NiZnGaBi (P3m1)
functional: DFT-LDA
DOS near E$_F$ (about ±0.2 eV): 0.367 states/eV per atom
mean carrier speed at the Fermi energy: 8.227 10⁵ m/s

Ti (Fm$\bar{3}$m, #225), (110) facet, 5.7 Å thick film
functional: DFT (PBE)
DOS near E$_F$ (about ±0.2 eV): 1.853 states/eV per atom

L21 VCo$_2$Si, (110) facet, 4.0 Å thick film
functional: DFT (PBE)
DOS near E$_F$ (about ±0.2 eV): 0.932 states/eV per atom
highest spin moment of any atom: 0.277 μ_B

CoNiSi2 (Pmn21), (100) surface, 7.9 Å film
functional: DFT (PBE)
DOS near E$_F$ (about ±0.2 eV): 0.498 states/eV per atom

C49 HfGe$_2$, (001) facet, 9.4 Å thick film
functional: MS2
remark: doubtful
DOS near E$_F$ (about ±0.2 eV): 0.328 states/eV per atom

GaAlNP (R3m, #160), (11$\bar{2}$0) facet, 5.1 Å thick film
functional: DFT-LDA
DOS near E$_F$ (about ±0.2 eV): 0.365 states/eV per atom

TiFe (Pm-3m)
functional: DFT (PBEsol)
DOS near E$_F$ (about ±0.2 eV): 0.291 states/eV per atom
mean carrier speed at the Fermi energy: 4.695 10⁵ m/s

MnP-type PdSi (Pnma), (001) surface, 12.2 Å film
functional: DFT (PBE)
DOS near E$_F$ (about ±0.2 eV): 0.402 states/eV per atom

ZrTi$_2$N$_3$ (zirconium titanium nitride) (P$\bar{3}$m1, #164), (10$\bar{1}$0) facet, 5.3 Å thick film
functional: BLYP
DOS near E$_F$ (about ±0.2 eV): 0.545 states/eV per atom

MoFe$_2$B$_4$ (molybdenum iron boride) (Immm, #71), (001) facet, 18.8 Å thick film
functional: DFT (PBEsol)
DOS near E$_F$ (about ±0.2 eV): 0.510 states/eV per atom
near-E$_F$ spin polarization: -53.91 %
highest spin moment of any atom: 1.639 μ_B

Nb$_3$CN$_2$ (Immm, #71), (010) facet, 8.8 Å thick film
functional: DFT (PBEsol)
DOS near E$_F$ (about ±0.2 eV): 0.509 states/eV per atom

1T-PtSSe, 2D sheet, 4L
functional: r2SCAN meta-GGA
remark: doubtful
DOS near E$_F$ (about ±0.2 eV): 0.134 states/eV per atom

2H-TaS$_2$ (P6$_3$/mmc, #194), 2D sheet, 3L
functional: DFT (PBE)
DOS near E$_F$ (about ±0.2 eV): 0.735 states/eV per atom

NiCu$_2$ intermetallic (Immm, #71), (100) facet, 5.0 Å thick film
functional: DFT (PBEsol)
remark: doubtful
DOS near E$_F$ (about ±0.2 eV): 0.772 states/eV per atom

Fe$_2$TeSe (R$\bar{3}$m, #166)
functional: RPBE
remark: doubtful
DOS near E$_F$ (about ±0.2 eV): 1.210 states/eV per atom
mean carrier speed at the Fermi energy: 2.216 10⁵ m/s

PdNiSi (palladium nickel silicide) (P3m1, #156)
functional: DFT-LDA
DOS near E$_F$ (about ±0.2 eV): 0.500 states/eV per atom

MnCoS2 (R-3m), (11-20) surface, 3.4 Å film
functional: DFT (PBEsol)
remark: doubtful
DOS near E$_F$ (about ±0.2 eV): 0.752 states/eV per atom
near-E$_F$ spin polarization: 94.70 %
highest spin moment of any atom: 3.388 μ_B

WTiO$_4$ (tungsten titanium oxide) (Cmmm, #65)
functional: DFT (PBE)
DOS near E$_F$ (about ±0.2 eV): 0.595 states/eV per atom

NaHg (Cmcm), (001) surface, 10.7 Å film
functional: r2SCAN meta-GGA
DOS near E$_F$ (about ±0.2 eV): 0.368 states/eV per atom

CaHfIrZn intermetallic (F$\bar{4}$3m, #216), (110) facet, 4.7 Å thick film
functional: DFT (PBE)
DOS near E$_F$ (about ±0.2 eV): 0.980 states/eV per atom

NbMo$_5$ intermetallic (P2/m, #10), (100) facet, 8.3 Å thick film
functional: DFT (PBE)
DOS near E$_F$ (about ±0.2 eV): 0.860 states/eV per atom

TaWTe$_4$ (tantalum tungsten telluride) (Cm, #8), 2D sheet, 1L
functional: r2SCAN meta-GGA
DOS near E$_F$ (about ±0.2 eV): 0.573 states/eV per atom

In$_2$B (indium boride) (Pnnm, #58), (001) facet, 7.6 Å thick film
functional: PBE+D4
DOS near E$_F$ (about ±0.2 eV): 0.283 states/eV per atom

CoNiGeSi (P2$_1$, #4), (100) facet, 4.6 Å thick film
functional: DFT-LDA
DOS near E$_F$ (about ±0.2 eV): 0.649 states/eV per atom